{"formula": "tetragonal magnesium acetylide", "sg": "P42/mnm", "case": "Ba(Mg) center, on 1 of 8 sublattice sites", "xc": "SevenNet-l3i5 (machine-learned potential)", "substitution energy [eV]": 0.69}
{"formula": "tetragonal LaRuIn5", "sg": "P4/mmm", "case": "V(Ru)[0] center, 28-atom supercell, elemental reference states", "xc": "optB88-vdW", "remark": "doubtful: it includes the strain energy of another functional's geometry", "formation energy [eV]": 0.45}